DFT results

With r2SCAN on HSE06 geometries, we obtain for a Li atom occupying a Ga lattice site neighboring a N atom occupying an O lattice site (Li_Ga–N_O) in β-Ga2O3 (charge 0, spin 1/2, on the O site with 3 Ga at a mean 1.91 Å and the Ga site with 6 O at a mean 2.00 Å, about C1 symmetry, nucleus: N with 1 O at 1.36 Å and 2 Ga at 1.94 to 2.11 Å, part of the defect and with the most spin) a ¹⁴N NQCC of -5.17 MHz and a Voronoi atomic spin population ρ of 0.713 electrons.

Calculations on a C atom (bonded to 3 H and N; one of 4 alike) of intact adsorbed SiMe2(NMe2)2 on low-cristobalite SiO2(101) with surface fluorine at an areal density of 4.9 nm⁻² (areal coverage of 0.61 per square nanometer) with HSE06 ΔSCF on r2SCAN+rVV10 geometries (remark: not checked against measurements) yield a ΔBE(C 1s) relative to C bonded to 3 H and 1 N in Me2Si(NMe2)2(g) of 0.88 eV.

Calculations on the reaction OH(surface) + HF(g) → F(surface) + H2O(g) on m-ZrO2(001) with 7.5 bridging OH nm⁻², after F substitution of 1.9 OH nm⁻² (lateral cell area of 1.07 nm²) with r2SCAN+rVV10 (remark: not checked against measurements) yield a mean reaction energy between zero coverage and this coverage of -0.49 eV and a mean ΔE_rxn from 0.9 nm⁻² up to this coverage of -0.49 eV.

Calculations on one impact of a neutral 25 eV He atom on Cl-Si(100)(2×1) with one Si-Cl bond on each dimer atom (normal incidence, aimed 0.1 Å from the highest Si atom, on a line passing 0.75 Å from an Cl 1.9 Å above the top and 0.10 Å from an Si at the top, slab at 0 K) with r2SCAN meta-GGA (remark: not checked against measurements; one trajectory, not a mean) yield a permanent energy change of the relaxed substrate and any sputtered or scattered species at rest, referenced to the unbombarded substrate and free projectile of 3.91 eV.

Calculations on the ligand transfer Cl* + CF3COOH → CF3COO* + HCl, which hands CF3COO to a top Hf atom (originally bonded to 4 O and 3 Cl) on chlorinated monoclinic HfO2(-111) surface at a Cl coverage of 9.2 nm⁻² (lateral cell area of 1.31 nm²) with RPBE//r2SCAN+rVV10 (remark: r2SCAN+rVV10 missed its lab check on barriers; a lower path may exist; includes the strain of a crowded layer) yield a barrier height measured from the adsorbed state of 1.52 eV, an ETS − E_separated reactants of 1.57 eV and an Ea,overall (largest rise from any state to a later one, incl. desorption) of 1.57 eV.

Calculations on a Mg interstitial (Mg_i) in ZB AsIn (charge +2, defect conc. 1E20 cm-3, w/o free-carrier scattering) with PBEsol (partly with r2SCAN force constants) + T-matrix and Boltzmann transport (remark: the same calculation in r2SCAN missed its lab check on dopants that give free carriers; the defect's scattering is probably a little low; the host's gap nearly or wholly closes in this functional) yield a thermal conductivity (lattice part, 200 K) of 21.6 W/(m·K), a thermal conductivity (lattice part, 400 K) of 10.7 W/(m·K) and a thermal conductivity (lattice part, 600 K) of 6.90 W/(m·K).

With LAK with a full core hole on r2SCAN geometries, we obtain for an O atom (neighbours Ga at 1.89 Å (which has 4 O), Zn at 2.00 Å (4 O), In at 2.15 Å (5 O), Zn at 2.16 Å (3 O); 2.4 Å from the defect) at an O vacancy (charge 0; the missing O was bonded to 1 Ga and 3 Zn; nearest metals Zn at 1.5 Å, Ga at 2.2 Å, Zn at 2.4 Å, Zn at 2.6 Å and Ga at 3.1 Å) in amorphous In-Ga-Zn oxide (In:Ga:Zn = 1:3:6) (1 eV broadening, energy scale calibrated to ZnO's measured peak) (remark: not checked against measurements; a learned potential made the glass; it may ionize in a larger cell) an O K-edge absorption intensity at the top of peak 1 of 2 (as a cross section) of 1.08 Mb and a X-ray absorption cross-section σ at the 2nd of 2 O K-edge peaks of 0.48 Mb.

Calculations on an In atom (with a share of the trapped electrons; neighbours O at 2.07, 2.12 and 2.21 Å; nearest metal Ga at 2.58 Å; 1.93 Å from the defect) at an O vacancy holding one H (charge -1; as H on metal; the missing O was bonded to 2 In and 2 Ga; nearest metals In at 1.9 Å, Ga at 1.9 Å, Ga at 2.1 Å, In at 2.6 Å and Ga at 3.5 Å) in amorphous In-Ga oxide (In:Ga = 2:1) with r2SCAN ΔSCF (remark: not checked against measurements; a learned potential made the glass; metals trap two of the electrons, and in HSE06 such forms are almost never as stable as charge +1; without the cell's charged background, about 0.2 eV higher per unit of positive charge) yield a ΔEB(In 3d) with respect to the pristine-film In average of -0.36 eV.